Calculated properties

compound	space group	system	theory	remark	result
Cl4CuIn	#10	-	r2SCAN+D4	doubtful	hole effective mass (harmonic mean over directions) 4.415 m_e
MgO6Sn2Zn	#146	biaxial ε∥ = +3.6%, (0001) plane	DFT (PBEsol)	-	hole effective mass (harmonic mean over directions) 1.929 m_e; average in-plane normal stress (+ tensile, − compressive) 11.53 GPa